Computed values

Formula; Space group; System; Theory; Shortest distance from Co to the nearest Co [Å]; Shortest distance from Co to the nearest Ti [Å]; Shortest distance from Co to the nearest Si [Å]; Shortest distance from Ti to the nearest Ti [Å]; Shortest distance from Ti to the nearest Si [Å]; Shortest distance from Si to the nearest Si [Å]
TiSi2; Fddd, #70; randomly distributed Co_Ti substitutional defects, concentration 36% on the titanium sublattice, 11.9 per 100 sites overall; DFT (PBEsol); 2.88; 2.83; 2.26; 2.97; 2.44; 2.36